Calculated properties

Compound, Symmetry, Theory, Result
Zr2TaN3, P63/mmc, r2SCAN, shear modulus 169.9 GPa; Young's modulus 427 GPa
V3AsSe3, Cm, r²SCAN+rVV10, density 5.98 g/cm³; cohesive energy 4.59 eV/atom; states at Fermi level 0.259 per eV per atom
BiIr2O6, P-31m, r2SCAN, net magnetic moment 0.0 μB per atom
tetragonal sodium thioantimonate, P-42_1c, r²SCANh, calculated band gap 3.1 eV
Na2BaSiO4, Pnma, r2SCAN, density 4.06 g/cm³; energy above competing phases 43 meV/atom; cohesive energy 5.19 eV/atom
Rb3S2F, P4/mmm, r²SCAN+rVV10, volume 29 Å³ per atom
Au2GeSiP2, P1, r²SCAN+rVV10, shear modulus 52 GPa; Young's modulus 133 GPa
TiCr2, Fd-3m, r2SCAN, shear modulus 80 GPa; Young's modulus 212 GPa
KCaRu4P4, P4/mmm, r2SCAN, formation energy -0.9 eV per atom
LiCuMgCrO4, P2/m, r²SCAN+U, formation energy -2.1 eV per atom
NaAgXeO2, P21/c, r2SCAN, density 4.16 g/cm³; energy above competing phases 42 meV/atom; cohesive energy 2.55 eV/atom
YGa3Ge, C2/m, r2SCAN, density 6.26 g/cm³; energy above competing phases 64 meV/atom; cohesive energy 3.71 eV/atom; states at Fermi level 0.28 per eV per atom